DFT results

Calculations on the aqueous Si(OSiH₃)₂(OH)–F + H2O reaction (Si–F cleavage assisted by HF, cluster model of fluorinated SiO₂) (3 additional explicit H₂O, etchant at 1 mol L⁻¹, associative reaction path) with ωB97M-V/SMD//B3LYP-D4 (remark: this method missed its lab check) yield a Gibbs energy barrier at 25 °C (largest rise from the reactants or any minimum reached first) of 75.7 kJ/mol, a log10 of the Eyring rate per bond in s⁻¹ (25 °C, 1 mol/L of etchant) of -0.5 and a log10 of the second-order Eyring rate constant per bond in L mol⁻¹ s⁻¹ (25 °C, dilute limit) of -0.5.
Calculations on the oxidative attack of aqueous H₂SO₅ on the Si–C bond of the Si(OSiH₃)₃-CH₃ cluster used to model a low-κ organosilicate (3 further explicit waters, etchant at 1 mol/L, its parts already together, an alternative to the lowest path found, one-step oxidation) with PBE0-D3(BJ)/SMD//B3LYP-D4 (remark: this method missed its lab check) yield a Gibbs energy barrier at 25 °C (largest rise from the reactants or any minimum reached first) of 166.6 kJ/mol.
With ωB97M-V/SMD//B3LYP-D4, we obtain for the aqueous cleavage of the Si-Si bond of Si(OSiH3)3-SiH3 (a cluster model of silicon under its native oxide) by F⁻ (3 additional explicit H₂O, etchant at 1 mol L⁻¹, associative reaction path) (remark: this method missed its lab check) a Gibbs energy barrier at 25 °C (largest rise from the reactants or any minimum reached first) of 64.8 kJ/mol, a log10 of the Eyring rate per bond in s⁻¹ (25 °C, 1 mol/L of etchant) of 1.4 and a log10 of the second-order Eyring rate constant per bond in L mol⁻¹ s⁻¹ (25 °C, dilute limit) of 1.4.
Calculations on the oxidative attack of HOCl on the Si–Si bond of Si(SiH₃)₂(OH)–SiH₃ (a cluster representing silicon) in water (oxidation by a one-step mechanism, 1 mol dm⁻³ etchant, 3 explicit water molecules added) with ωB97M-V/SMD//B3LYP-D4 (remark: this method missed its lab check) yield a Gibbs energy barrier at 25 °C (largest rise from the reactants or any minimum reached first) of 76.1 kJ/mol, a log10 of the Eyring rate per bond in s⁻¹ (25 °C, 1 mol/L of etchant) of -0.5 and a log10 of the second-order Eyring rate constant per bond in L mol⁻¹ s⁻¹ (25 °C, dilute limit) of -0.5.
Calculations on the aqueous cleavage of the Si-O bond of Si(CH3)3-OSi(OH)3 (a cluster model of a silylated oxide or low-k film) by water (helped by NH3) (1 M etchant, +3 explicit H2O, direct reaction, no adduct formed) with ωB97M-V/C-PCM//B3LYP-D4 (remark: this method missed its lab check) yield a Gibbs energy barrier at 25 °C (largest rise from the reactants or any minimum reached first) of 100.9 kJ/mol and a log10 of the Eyring rate per bond in s⁻¹ (25 °C, 1 mol/L of etchant) of -4.9.
Calculations on the aqueous oxidation of the Si-H bond of Si(SiH3)F2-H (a cluster model of silicon) by HO2⁻ (3 further explicit waters, etchant at 1 mol/L, an alternative to the lowest path found, multistep oxidation) with r²SCAN-D4/SMD//B3LYP-D4 (remark: this method missed its lab check; rough, as a constrained structure stands in for a saddle) yield a Gibbs energy barrier at 25 °C (largest rise from the reactants or any minimum reached first) of 20.1 kJ/mol.
Calculations on the reaction of HF with Si(CH₃)₂(NH₂)–NHSiH₃ (model compound for SiCN) that cleaves the Si–N linkage in aqueous solution (microsolvated by 3 extra waters, 1 mol/L etchant, associative route, not the most favorable path found) with PBE0-D3(BJ)/SMD//B3LYP-D4 (remark: this method missed its lab check; ωB97M-V's Si-N barriers are far below those from measured etch rates) yield a Gibbs energy barrier at 25 °C (largest rise from the reactants or any minimum reached first) of 69.7 kJ/mol.
With LC-ωPBE-D3(BJ)/SMD//B3LYP-D4, we obtain for the aqueous cleavage of the Ge-O bond of GeCl(OH)2-OGeH3 (a cluster model of GeO2) by F⁻ (3 further explicit waters, etchant at 1 mol/L, an alternative to the lowest path found, associative path) (remark: this method missed its lab check) a Gibbs energy barrier at 25 °C (largest rise from the reactants or any minimum reached first) of 75.2 kJ/mol.